## cubic Eu₃CdO₄ in Pm-3m
DFT-PBE results
density: 8.202 g/cm³
mean distance to the nearest neighbour: 2.520 Å
lattice constant a: 5.040 Å
mean distance from the Cd site to its 6 nearest neighbours: 2.520 Å

## orthorhombic PbPd₃S₄ in Pmmm
LAK results
density of states within about 0.2 eV of the Fermi level: 0.275 states/eV per atom